Calculated properties

Crystal, Space group, Case, Method, Remark, Isotropic part of the zinc-67 hyperfine coupling [MHz], Zn-67 anisotropic HFCC A_dip (A∥ = A_iso + 2A_dip) [MHz]
wurtzite ZnO, P63mc, "interstitial O, charge +1, spin 1/2, about C1 symmetry, nucleus: Zn with 4 O at 1.97 to 1.98 Å, 2.92 Å from the atom with the most spin", DD-PBE0 on HSE06 geometries, the isotropic part lacks core polarization, -1.22, 0.23